First-principles data

* neodymium iodate (Nd(IO$_{3}$)$_{3}$) [P2$_{1}$/c, #14]: r²SCAN shifted to the HSE06 gap refractive index at long wavelengths 2.01, electronic permittivity 4.05, refractive index at 589 nm 2.06, birefringence at long wavelengths 0.100, birefringence at 589 nm 0.111, Abbe number 28
* erbium silver telluride ErAgTe$_{2}$ [P$\bar{4}$2$_{1}$m, #113]: r²SCAN+rVV10 shifted to the HSE06 gap refractive index at long wavelengths 3.08, electronic permittivity 9.50, refractive index at 589 nm 3.74, birefringence at long wavelengths 0.088, birefringence at 589 nm 0.052, onset of direct absorption at 1 per μm 1.95 eV
* MgV2O2F6 [P1]: r²SCAN+U shifted to the HSE06 gap refractive index at long wavelengths 1.63, electronic permittivity 2.67, refractive index at 589 nm 1.68, birefringence at long wavelengths 0.299, birefringence at 589 nm 0.357, Abbe number 18
* yttrium zirconium fluoride YZr$_{3}$F$_{15}$ [C2/c, #15]: r²SCAN shifted to the HSE06 gap refractive index at long wavelengths 1.55, electronic permittivity 2.40, refractive index at 589 nm 1.56, birefringence at long wavelengths 0.020, birefringence at 589 nm 0.020, Abbe number 77
* CdCr$_{2}$S$_{3}$Se [Imm2, #44]: r²SCAN shifted to the HSE06 gap refractive index at long wavelengths 2.81, electronic permittivity 7.90, refractive index at 589 nm 3.25, birefringence at long wavelengths 0.007, birefringence at 589 nm 0.033, onset of direct absorption at 1 per μm 2.19 eV
* MgVO2 [R-3m]: r²SCAN+U shifted to the HSE06 gap refractive index at long wavelengths 2.00, electronic permittivity 4.01, refractive index at 589 nm 2.05, birefringence at long wavelengths 0.119, birefringence at 589 nm 0.147, Abbe number 26
* yttrium silver telluride YAgTe$_{2}$ [R$\bar{3}$m, #166]: r²SCAN shifted to the HSE06 gap+SOC refractive index at long wavelengths 2.55, electronic permittivity 6.50, refractive index at 589 nm 2.92, birefringence at long wavelengths 0.219, birefringence at 589 nm 0.264, onset of direct absorption at 1 per μm 2.35 eV
* cesium barium phosphide CsBaP$_{3}$ [C2/m, #12]: r²SCAN+rVV10 shifted to the HSE06 gap refractive index at long wavelengths 2.65, electronic permittivity 7.00, refractive index at 589 nm 2.97, birefringence at long wavelengths 0.239, birefringence at 589 nm 0.307, onset of direct absorption at 1 per μm 1.48 eV
* SrBr$_{2}$·2H$_{2}$O [C2/m, #12]: r²SCAN+rVV10 shifted to the HSE06 gap refractive index at long wavelengths 1.61, electronic permittivity 2.59, refractive index at 589 nm 1.63, birefringence at long wavelengths 0.082, birefringence at 589 nm 0.088, Abbe number 41
* C$_{16}$H$_{32}$Co$_{3}$N$_{6}$O$_{16}$S$_{2}$ [P$\bar{1}$, #2]: r²SCAN+rVV10 shifted to the HSE06 gap refractive index at long wavelengths 1.63, electronic permittivity 2.67, refractive index at 589 nm 1.65, birefringence at long wavelengths 0.073, birefringence at 589 nm 0.081, Abbe number 54
* K2CdPH [P21/m]: r²SCAN shifted to the HSE06 gap refractive index at long wavelengths 2.35, electronic permittivity 5.51, refractive index at 589 nm 2.67, birefringence at long wavelengths 0.243, birefringence at 589 nm 0.483, onset of direct absorption at 1 per μm 2.30 eV
* potassium sodium aluminum antimonide K$_{6}$Na$_{3}$AlSb$_{4}$ [P6$_{3}$/mmc, #194]: r²SCAN+rVV10 shifted to the HSE06 gap refractive index at long wavelengths 2.60, electronic permittivity 6.78, refractive index at 589 nm 3.46, birefringence at long wavelengths 0.277, birefringence at 589 nm 0.623, onset of direct absorption at 1 per μm 1.61 eV
* C18H30N4S2 [P-1]: r²SCAN+rVV10 shifted to the HSE06 gap refractive index at long wavelengths 1.68, electronic permittivity 2.82, refractive index at 589 nm 1.71, birefringence at long wavelengths 0.194, birefringence at 589 nm 0.215, Abbe number 35
* CuNa$_{2}$PS$_{4}$ [I$\bar{4}$, #82]: r²SCAN shifted to the HSE06 gap refractive index at long wavelengths 2.21, electronic permittivity 4.88, refractive index at 589 nm 2.32, birefringence at long wavelengths 0.088, birefringence at 589 nm 0.099, Abbe number 15
* IrPS [P2$_{1}$3, #198]: r²SCAN shifted to the HSE06 gap refractive index at long wavelengths 3.47, electronic permittivity 12.0, refractive index at 589 nm 3.78, Abbe number 9.7, onset of direct absorption at 1 per μm 3.20 eV, computed onset above band gap 0.49 eV
* barium platinum sulfide BaPt$_{2}$S$_{3}$ [P4$_{1}$2$_{1}$2, #92]: r²SCAN shifted to the HSE06 gap refractive index at long wavelengths 2.71, electronic permittivity 7.35, refractive index at 589 nm 3.00, birefringence at long wavelengths 0.299, birefringence at 589 nm 0.501, onset of direct absorption at 1 per μm 2.41 eV
* AtO$_{3}$Tl [R3m, #160]: r²SCAN shifted to the HSE06 gap refractive index at long wavelengths 2.46, electronic permittivity 6.04, refractive index at 589 nm 2.65, birefringence at long wavelengths 0.157, birefringence at 589 nm 0.226, onset of direct absorption at 1 per μm 2.48 eV
* KAu3Te2 [P-3m1]: r²SCAN shifted to the HSE06 gap+SOC refractive index at long wavelengths 2.92, electronic permittivity 8.53, refractive index at 589 nm 3.55, birefringence at long wavelengths 0.109, birefringence at 589 nm 0.305, onset of direct absorption at 1 per μm 1.69 eV
* K$_{2}$(H$_{6}$TeO$_{6}$)(NO$_{3}$)$_{2}$·2H$_{2}$O [P2$_{1}$/c, #14]: r²SCAN shifted to the HSE06 gap refractive index at long wavelengths 1.55, electronic permittivity 2.39, refractive index at 589 nm 1.56, birefringence at long wavelengths 0.157, birefringence at 589 nm 0.167, Abbe number 51
* C5H4N2O5Pb [P21/c]: r²SCAN+rVV10 shifted to the HSE06 gap refractive index at long wavelengths 1.91, electronic permittivity 3.66, refractive index at 589 nm 1.97, birefringence at long wavelengths 0.452, birefringence at 589 nm 0.523, Abbe number 20
* Ti2ON2 [P1]: r²SCAN shifted to the HSE06 gap refractive index at long wavelengths 3.01, electronic permittivity 9.07, refractive index at 589 nm 3.37, birefringence at long wavelengths 0.067, birefringence at 589 nm 0.122, onset of direct absorption at 1 per μm 2.31 eV
* BaAuCmSe3 [Cmcm]: r²SCAN+rVV10 shifted to the HSE06 gap refractive index at long wavelengths 2.74, electronic permittivity 7.50, refractive index at 589 nm 3.05, birefringence at long wavelengths 0.072, birefringence at 589 nm 0.138, onset of direct absorption at 1 per μm 2.30 eV
* francium rubidium thallium chloride FrRbTl$_{2}$Cl$_{8}$ [I$\bar{4}$, #82]: r²SCAN+rVV10 shifted to the HSE06 gap refractive index at long wavelengths 1.74, electronic permittivity 3.04, refractive index at 589 nm 1.79, birefringence at long wavelengths 0.016, birefringence at 589 nm 0.018, Abbe number 21
* strontium cadmium rhodium oxide Sr$_{3}$CdRhO$_{6}$ [R$\bar{3}$c, #167]: r²SCAN shifted to the HSE06 gap refractive index at long wavelengths 2.51, electronic permittivity 6.28, birefringence at long wavelengths 0.603, birefringence at 589 nm 0.818, onset of direct absorption at 1 per μm 1.58 eV, computed onset above band gap 0.18 eV
* Cr$_{4}$K$_{3}$O$_{16}$P [Cc, #9]: r²SCAN shifted to the HSE06 gap refractive index at long wavelengths 1.84, electronic permittivity 3.37, refractive index at 589 nm 1.89, birefringence at long wavelengths 0.140, birefringence at 589 nm 0.158, Abbe number 20
* Bi$_{3}$Br$_{2}$LiO$_{4}$ [Amm2, #38]: r²SCAN shifted to the HSE06 gap refractive index at long wavelengths 2.25, electronic permittivity 5.05, refractive index at 589 nm 2.34, birefringence at long wavelengths 0.120, birefringence at 589 nm 0.137, Abbe number 19
* BrF$_{2}$Nd [R$\bar{3}$m, #166]: r²SCAN+rVV10 shifted to the HSE06 gap refractive index at long wavelengths 1.81, electronic permittivity 3.27, refractive index at 589 nm 1.84, birefringence at long wavelengths 0.011, birefringence at 589 nm 0.012, Abbe number 41
* Ag$_{3}$C$_{2}$O$_{8}$ [P2$_{1}$/c, #14]: r²SCAN shifted to the HSE06 gap refractive index at long wavelengths 2.84, electronic permittivity 8.04, refractive index at 589 nm 2.38, birefringence at long wavelengths 0.744, birefringence at 589 nm 1.239, onset of direct absorption at 1 per μm 1.22 eV
* ZnC$_{6}$H$_{2}$O$_{4}$N$_{2}$·2H$_{2}$O [P$\bar{1}$, #2]: r²SCAN+rVV10 shifted to the HSE06 gap refractive index at long wavelengths 1.75, electronic permittivity 3.06, refractive index at 589 nm 1.79, birefringence at long wavelengths 0.409, birefringence at 589 nm 0.453, Abbe number 27
* H$_{2}$HfPo [R3m, #160]: r²SCAN shifted to the HSE06 gap refractive index at long wavelengths 4.33, electronic permittivity 18.7, refractive index at 589 nm 3.16, birefringence at long wavelengths 0.627, birefringence at 589 nm 1.158, onset of direct absorption at 1 per μm 1.13 eV
* NaRaIrH6 [F-43m]: r²SCAN shifted to the HSE06 gap+SOC refractive index at long wavelengths 1.88, electronic permittivity 3.55, refractive index at 589 nm 1.93, Abbe number 30, onset of direct absorption at 1 per μm 4.82 eV, computed onset above band gap 0.58 eV
* AsGeNaO$_{5}$ [C2/c, #15]: r²SCAN shifted to the HSE06 gap refractive index at long wavelengths 1.82, electronic permittivity 3.32, refractive index at 589 nm 1.85, birefringence at long wavelengths 0.032, birefringence at 589 nm 0.035, Abbe number 39